Hg3Be2Se2Te3 (space group #160) | PET-OMat-S (machine-learned potential) | shear modulus (VRH average): 14.57 GPa | polycrystalline Young's modulus (Hill): 39.11 GPa | elastic stiffness coefficient c11: 53.28 GPa | elastic stiffness coefficient c12: 30.75 GPa | elastic stiffness coefficient c13: 31.41 GPa | elastic stiffness coefficient c33: 88.52 GPa
Zn4CsN2As (space group #123) | PBEsol | shear modulus (VRH average): 25.71 GPa | polycrystalline Young's modulus (Hill): 67.18 GPa | elastic stiffness coefficient c11: 138.2 GPa | elastic stiffness coefficient c12: 38.97 GPa | elastic stiffness coefficient c13: 23.57 GPa | elastic stiffness coefficient c33: 88.17 GPa
Zr3Hf2N5 (space group #139) | SevenNet-0 (machine-learned potential) | shear modulus (VRH average): 98.45 GPa | polycrystalline Young's modulus (Hill): 263.4 GPa | elastic stiffness coefficient c11: 394.1 GPa | elastic stiffness coefficient c12: 247.3 GPa | elastic stiffness coefficient c13: 170.8 GPa | elastic stiffness coefficient c33: 472.0 GPa
Au8Ge (space group #139) | PET-MAD-S 1.6 (machine-learned potential) | shear modulus (VRH average): 13.31 GPa | polycrystalline Young's modulus (Hill): 38.45 GPa | elastic stiffness coefficient c11: 130.9 GPa | elastic stiffness coefficient c12: 103.3 GPa | elastic stiffness coefficient c13: 107.0 GPa | elastic stiffness coefficient c33: 132.1 GPa